Calculated properties

We ran rev-vdW-DF2 on Mo((CH3)3CN)2Cl2 adsorbed on Mo(110) precovered with 9.1 NH per nm² (1.75 nm² cell) (remark: the layer rearranges into a higher form than its reference, and a lower one may exist; the layer has a lower arrangement that the search missed) and found that its shortest bond from adsorbate Mo to surface Mo is 2.55 Å, its shortest bond from adsorbate N to surface Mo is 2.04 Å, its shortest bond from adsorbate Cl to surface Mo is 2.52 Å, its longest C-C bond length within the adsorbate is 1.54 Å, its Mo-N bond length within the adsorbate is 1.94 Å and its C-N bond length within the adsorbate is 1.49 Å. When a Si vacancy with added H near the interface of SiO2 on 4H-SiC(11-20) (2.3 Å into the 4H-SiC from interface 1) is calculated with HSE06 (remark: one site in one model; not checked against measurements), the binding energy (positive if bound) relative to interstitial H 6.8 Å into the 4H-SiC (Fermi level at the CBM of 4H-SiC) is 3.20 eV. We ran HSE06 on r²SCAN geometries on a Ga atom (bonded to 5 O; 3.74 Å from the defect) at interstitial H (charge +1; as a hydroxyl; nearest metals Ga at 2.5 Å, Ga at 2.5 Å, Ga at 2.8 Å, Zn at 3.1 Å and Zn at 3.3 Å) in gallium zinc oxide (amorphous, 5 Ga per 1 Zn) (remark: such values missed their lab check; a learned potential made the glass) and found that its quadrupole coupling C_Q of ⁷¹Ga is -22.2 MHz. We ran r2SCAN on ZrO₂:(Y,V) in the polar Pca2₁ phase, on 6.25% and 6.25% of cation sites respectively (0 GPa, Zr₂₈Y₂V₂O₆₄ quasirandom supercell, single configuration, single domain, 1-axis on the long axis, 3-axis on the polarization vector as defined from cubic fluorite) (remark: not checked against measurements; the polar phase is strongly distorted) and found that its elastic constant C44 is 62 GPa, its elastic constant C55 is 32 GPa and its elastic constant C66 is 73 GPa. We ran PBE0-D3(BJ)/SMD//B3LYP-D4 on the cleavage of the Si–O bond in the Ti silicate model cluster SiF₃-OTi(OH)₃ by aqueous OH⁻ (3 additional explicit water molecules, 1 M etchant, associative mechanism) (remark: this method missed its lab check; includes the metal's uptake of water; the metal may hold too few waters; forms with a further bridge, which can be much lower, were left out) and found that its Gibbs energy of the reactant complex relative to the separated reactants (25 °C) is -44.4 kJ/mol, its Gibbs energy of the first transition state relative to the separated reactants (Si-O forms and H transfer, 25 °C) is -24.7 kJ/mol, its Gibbs energy of the first intermediate relative to the separated reactants (adduct, 25 °C) is -62.8 kJ/mol, its Gibbs energy of the second transition state relative to the separated reactants (Si-O forms, 25 °C) is -22.4 kJ/mol, its Gibbs energy of the second intermediate relative to the separated reactants (adduct, 25 °C) is -33.1 kJ/mol and its Gibbs energy of the third intermediate relative to the separated reactants (adduct, 25 °C) is -21.7 kJ/mol. When a Hf atom (bonded to 4 N, and to 2 O of the surface) of intact adsorbed Hf(NMe2)4 on hydroxylated (001) surface of anatase TiO₂ with 4.7 terminal OH groups per nm² (adsorbed at a surface density of 0.78 × 10¹⁴ per cm²) is calculated with r²SCAN on r²SCAN+rVV10 geometries (remark: the real surface's full reconstruction is left out; at best metastable, as a reacted form is lower), the Bader charge of Hf (ground state) is 2.46 e, the Bader charge of Hf (with the core hole, counting its charge) is 2.48 e and the adsorbate's gain of Bader electrons with the core hole (which overstates the charge transfer) is 0.33. When zirconium replacing lanthanum next to a missing oxygen atom in hexagonal lanthanum sesquioxide (charge +2, spin 1/2, on the O site with 4 La at a mean 2.39 Å, about C3v symmetry, nucleus: Zr with 6 O at 2.14 to 2.18 Å, part of the defect, 4.04 Å from the atom with the most spin) is calculated with HSE06 (remark: hardly checked against measurements for such a metal; the isotropic part lacks core polarization), the axial ⁹¹Zr hyperfine coupling b (A∥ = a + 2b) is -1.52 MHz. When SiH3 adsorbed on Si-terminated CoSi2(111) precovered with 2.7 Me-amd per nm² (1.49 nm² cell, Me-amd: N,N'-dimethylacetamidinate) is calculated with optB88-vdW//rev-vdW-DF2 (remark: the same calculation in rev-vdW-DF2 missed its lab check on clean surfaces; the layer has a lower arrangement that the search missed), the formation energy (against SiH4(g) and H2(g)) is -1.16 eV. We ran rev-vdW-DF2 with HSE06 band edges on a manganese interstitial defect in cuprite red copper oxide (μi = μi(pure element) for every species) (remark: a lower state may be missing; the guest may have taken a host atom's site; not checked against measurements) and found that its formation energy with Fermi level in mid gap is 1.51 eV and its most stable charge with Fermi level in mid gap is 1 e. When a nitrogen interstitial defect in NbC (columbium carbide) (space group Fm-3m, No. 225) (a further low-energy defect structure, host C dislodged to an off-lattice position by N taking its site, 6 Nb and 1 C around the N atom, which lies 0.21 Å from the closest ideal C site) is calculated with r2SCAN (remark: rough, from a coarse k-mesh), the relaxation volume is 8.0 Å³. When Ge on Zr's site next to interstitial F in monoclinic ZrO2 (space group P21/c) (charge 0, spin 1/2, about C1 symmetry, nucleus: Ge with 4 O at 1.80 to 1.83 Å, part of the defect, 3.57 Å from the atom with the most spin) is calculated with HSE06 (remark: a lower, rearranged state exists; the isotropic part lacks core polarization), the principal ⁷³Ge hyperfine value (smallest in size) is 0.05 MHz, the principal ⁷³Ge hyperfine value (middle in size) is 0.17 MHz and the principal ⁷³Ge hyperfine value (largest in size) is 0.18 MHz. When a surface Ta atom (bonded to H and 10 Ta, and to Si of the adsorbate; level with the adsorbate-free surface's top heavy atom) beside reacted SiH2I2 (split into SiH (on Ta), H (on Ta) and 2 × I (on Ta)) on adsorbate-free Ta(110) (adsorbed at a surface density of 0.81 × 10¹⁴ per cm²) is calculated with r²SCAN ΔSCF on r²SCAN+rVV10 geometries (remark: its lab check passed, but had no case like this; other products may be lower), the core-level Ta 4f7/2 binding energy (from the Fermi level, calibrated to one measured line) is 21.79 eV, the core-level Ta 4f7/2 binding-energy shift (relative to the substrate's own line) is 0.22 eV, the initial-state part of the Ta 4f7/2 shift (relative to the substrate's own line) is 0.19 eV and the final-state (screening) part of the Ta 4f7/2 shift (relative to the substrate's own line) is 0.03 eV.